First-principles data

- antiparallel bilayer of SnS2 on H-MoTe2 in AbA CbA stacking, sites lettered from the bottom, anions in capitals, strained to a common lattice: HSE06-D3(BJ) on r²SCAN+rVV10 geometries (remark: not checked against measurements; sensitive to the layer spacing, which this method didn't relax) E − E(AbA BaC) 14.04 meV per unit cell
- antiparallel bilayer of CdI2-type ZnCl2 on H-MoTe2 in AbA AcB stacking, sites lettered from the bottom, anions in capitals, strained to a common lattice: rev-vdW-DF2 (remark: not checked against measurements; sensitive to the choice of valence shells) E − E(AbA BaC) 53.36 meV per unit cell, interlayer spacing d (between the facing atomic planes) 3.893 Å
- antiparallel bilayer of MgCl2 on H-MoTe2 in AbA CbA stacking, sites lettered from the bottom, anions in capitals, strained to a common lattice: DFT-LDA (remark: not checked against measurements) E − E(AbA BaC) 9.45 meV per unit cell, interlayer spacing d (between the facing atomic planes) 3.371 Å, electrostatic potential of the top vacuum region relative to the bottom one 188.0 mV, rigid-layer shear (C) mode frequency 13.7 cm-1, interlayer breathing mode frequency in the rigid-layer approximation 31.2 cm-1
- antiparallel bilayer of HfS2 on H-MoTe2 in AbA CbA stacking, sites lettered from the bottom, anions in capitals, strained to a common lattice: rev-vdW-DF2 (remark: not checked against measurements; rough, as the gap is nearly or fully closed; sensitive to the choice of valence shells) E − E(AbA BaC) -14.21 meV per unit cell, interlayer spacing d (between the facing atomic planes) 3.156 Å